{"formula": "non-crystalline In–Ga–Zn oxide with [In]:[Ga]:[Zn] = 1:3:2", "case": "Ga atom (bonded to 4 O at 1.80 to 1.89 Å) (the 3rd highest in coupling of 4 such), non-defective cell, melt-quench realization 4", "xc": "LAK on r²SCAN geometries", "remark": "such values missed their lab check; a learned potential made the glass", "quadrupole coupling C_Q of ⁷¹Ga [MHz]": -18.2}
{"formula": "sub-stoichiometric tetragonal Hf₀.₂₅Zr₀.₇₅O₂ (P42/nmc) with 4.69% uncompensated vacancies on O sites", "case": "cell and ions relaxed to zero stress, single Zr₂₄Hf₈O₆₁ SQS cell", "xc": "GGA-PBEsol", "remark": "not checked against measurements", "mean optical permittivity": 6.46}
{"formula": "amorphous HfO2 with 6.7 OH per nm²", "case": "reaction [C4H9S]* + MoO2Cl2 → Cl* + [C4H9S]MoO2Cl at a full inhibitor layer of butanethiol (bound by BuSH + OH* → C4H9S* + H2O; 3.3 per nm²), 1.19 nm² cell", "xc": "r²SCAN+rVV10", "remark": "not checked against measurements; one patch of a glass that a learned potential made; the separated products may be too high", "reaction energy (from the separated reactants to the separated products) [eV]": -0.31}
{"formula": "Cl at the coincidence interface of Ir(111) with N-terminated TiN(111)", "case": "most stable site, one solute atom per 1.02 nm², matched at 16:13 surface cells, rotated by 13.9°, TiN strained by 0.8% and 0.8%", "xc": "r²SCAN", "remark": "an idealized interface, with no sites tried inside the TiN", "shortest Cl-Ir distance from the solute [Å]": 2.23, "shortest Cl-N distance from the solute [Å]": 2.26, "Bader charge of the Cl solute [e]": -0.34, "Voronoi volume of the Cl solute [Å³]": 20.8}
{"formula": "amorphous In-Ga-Zn oxide (In:Ga:Zn = 1:4:1)", "case": "Ga atom (neighbours O at 1.90, 1.94, 1.99 and 2.03 Å; nearest metal In at 3.03 Å; 1.85 Å from the defect) with the most spin in its sphere at an O vacancy (charge +1; the missing O was bonded to 2 Ga; nearest metals Ga at 1.9 Å, Ga at 2.4 Å, Zn at 2.7 Å, Ga at 2.9 Å and Zn at 3.0 Å)", "xc": "LAK on r²SCAN geometries", "remark": "a learned potential made the glass; this form is never the stable one in HSE06", "net s spin on the atom (in its PAW sphere) [electrons]": 0.127, "net p spin on the atom (in its PAW sphere) [electrons]": 0.091, "net d spin on the atom (in its PAW sphere) [electrons]": 0.004}
{"formula": "aqueous cleavage of the Hf-N bond of Hf(NH2)3-NHHf(NH2)3 (a cluster model of a nitrogen-rich nitride of Hf) by HF2⁻", "case": "with 3 extra explicit water molecules and 1 M etchant, route where the new group first attaches to the metal", "xc": "B3LYP-D4/C-PCM", "remark": "this method missed its lab check; the metal has fewer neighbors than in many solids, so may react far more easily than its film; the metal may hold too few waters; ωB97M-V's barriers on metals are below measured ones; forms with a further bridge, which can be much lower, were left out", "Gibbs energy rise at 25 °C (between the two points that set ωB97M-V's barrier) [kJ/mol]": 47.5}
{"formula": "methyl-functionalized amorphous SiO₂ (model of SiOCH) with 2.8 Si-CH₃/nm² and 1.4 OH/nm²", "case": "reaction O-H* + HfCp(OMe)3 → O-Hf(OMe)3* + CpH (HfCp(OMe)3 = (cyclopentadienyl)trimethoxohafnium), cell footprint 1.45 nm², gas pressure set to 10 Pa", "xc": "transition-state theory on r²SCAN+rVV10", "remark": "this method missed its lab check on sticking probabilities; one patch of a glass that a learned potential made; the slab may have a lower form; with estimated vibrations", "log10 of the prefactor of the reaction from the adsorbed state in s⁻¹ (250 °C)": 13.1, "log10 of the rate constant of the reaction from the adsorbed state in s⁻¹ (250 °C)": 4.7}
{"formula": "isolated W adatom on a pseudomorphic Nb monolayer on Mo(110)", "xc": "transition-state theory on PBEsol with r²SCAN+rVV10's prefactor", "remark": "not checked against measurements; the added element's arrangement is assumed", "rate per path of hopping in the easiest direction (25 °C) [s⁻¹]": 71000, "rate per path of hopping in the easiest direction (100 °C) [s⁻¹]": 2.1e+06, "rate per path of hopping in the easiest direction (250 °C) [s⁻¹]": 9.6e+07, "rate per path of hopping in the easiest direction (400 °C) [s⁻¹]": 8.1e+08}